Calculated properties

Within r²SCAN+rVV10, Mn3RuGaSb5 (space group P63mc) is found to have an energy of formation of -0.14 eV per atom.
LiSrCuO$_2$ (space group P-1, #2) was studied in r²SCAN, where its net moment equals 0.00 μB per atom.
Cr$_6$Ga$_3$CN$_2$ (space group Cmcm, #63) was studied in r²SCAN, where its net moment equals 0.00 μB per atom.
In2VAsSe6 (space group P2/c) was studied in r²SCAN+rVV10, where its energy of formation equals -0.53 eV per atom.
Within r²SCAN, Sr$_3$Zn$_2$O$_5$ (space group Cmcm, #63) is found to have a net moment of 0.00 μB per atom.
Within r²SCAN, Sr$_5$GeAs$_2$ (space group Pnma, #62) is found to have an energy of formation of -0.92 eV per atom.
Within GGA-PBEsol, Li$_2$FeN$_2$(141) surface (space group Ibam, #72) is found to have a surface energy of 0.87 J/m².
Within r²SCAN, Ca$_2$ZnO$_3$ (space group Cmc2$_1$, #36) is found to have a volume of 14.7 Å³ per atom.
Within r²SCAN, La$_2$Fe$_3$Sn$_5$ (space group Pmmm, #47) is found to have a density of 7.28 g/cm³, an energy above competing phases of 52 meV/atom, a cohesive energy of 4.21 eV/atom and a states at Fermi level of 0.42 per eV per atom.
Within r²SCAN, BaAg$_3$P (space group Cmcm, #63) is found to have a density of 7.22 g/cm³, an energy above competing phases of 40 meV/atom, a cohesive energy of 3.30 eV/atom and a states at Fermi level of 0.13 per eV per atom.
TiTa$_7$Fe$_4$Ir$_6$Sn$_8$ (space group Pmm2, #25) was studied in r²SCAN, where its energy of formation equals -0.43 eV per atom.
Within r²SCAN, Cs$_4$LiInSn$_3$ (space group P-1, #2) is found to have an energy of formation of -0.38 eV per atom.